DFT results

## Bi$_8$TiF$_6$ [P2$_1$/m]
HSE06 results
computed electronic band gap: 1.21 eV

## GaB$_4$N$_5$ [I$\bar{4}$m2]
r2SCAN results
formation energy: -0.97 eV atom⁻¹

## LiBe$_3$Al$_2$ [P6$_3$/mmc]
PBEsol results
atomic volume: 11.4 A^3/atom

## Ba$_5$AgV$_3$O$_{12}$ [P6$_3$/m]
r2SCAN+U results
magnetic moment per atom: 0.00 μ_B/atom

## TlBi [P$\bar{3}$m1]
r2SCAN+rVV10 results
atomic volume: 33.5 A^3/atom

## Y$_6$MgC$_3$S$_4$ [R$\bar{3}$m]
HSE06 results
atomic volume: 18.7 A^3/atom

## PtHfO$_4$ [Cmmm]
r2SCAN results
formation energy: -2.16 eV atom⁻¹

## CuAmO2 [P63/mmc], (0001) surface
r2SCAN+U results
remark: may be polar
surface energy: 0.94 J/m^2

## CdZn$_3$Se$_4$ [Pmn2$_1$]
r2SCAN+rVV10 results
shear modulus of elasticity: 24 GPa
tensile modulus: 64 GPa

## LiAl$_2$Ti$_2$NbO$_{10}$ [Amm2]
HSE06 results
computed electronic band gap: 4.45 eV

## Li$_4$CuZnSi$_2$ [I$\bar{4}$2d]
r2SCAN results
crystallographic density D$_x$: 3.45 g/cm^3
formation energy ΔE$_{cp}$ relative to the most competing phases: -1 meV/atom
cohesive energy: 2.93 eV atom⁻¹
N(E$_F$): 0.19 per eV per atom

## Pb3BiNiNb3O13 [P31]
r2SCAN results
shear modulus of elasticity: 52 GPa
tensile modulus: 132 GPa

## Ni4Al3Ge [Im-3m]
r2SCAN results
crystallographic density D$_x$: 6.84 g/cm^3
formation energy ΔE$_{cp}$ relative to the most competing phases: 52 meV/atom
cohesive energy: 4.68 eV atom⁻¹
N(E$_F$): 0.33 per eV per atom

## PtS$_2$ [P6$_3$mc]
r2SCAN+rVV10 results
crystallographic density D$_x$: 7.43 g/cm^3
formation energy ΔE$_{cp}$ relative to the most competing phases: -95 meV/atom
cohesive energy: 4.53 eV atom⁻¹
experiment: PtS2 (P-3m1): density 7.85 g/cm³ (300 K), cohesive energy 4.25 eV per atom (heats of formation)

## zinc-blende GaSb(331) slab
r2SCAN+rVV10 results
remark: may be polar
surface energy: 0.85 J/m^2

## Tb$_4$CO$_3$ [P2/c]
r2SCAN results
crystallographic density D$_x$: 9.83 g/cm^3
formation energy ΔE$_{cp}$ relative to the most competing phases: 26 meV/atom
N(E$_F$): 0.24 per eV per atom